Simulation summary

We ran HSE06 on r²SCAN geometries on an O atom (bonded to 3 Ga and 1 Zn; 3.86 Å from the defect) at interstitial H (charge -1; as a hydroxyl; nearest metals Ga at 2.3 Å, In at 2.4 Å, Ga at 2.4 Å, Ga at 2.6 Å and In at 3.0 Å) in non-crystalline InGaZnO4 (remark: such values missed their lab check; a learned potential made the glass; metals trap two of the electrons, and in HSE06 such forms are almost never as stable as charge +1; includes a lasting rearrangement of the glass) and found that its C_Q (e²qQ/h) of ¹⁷O is -3.21 MHz.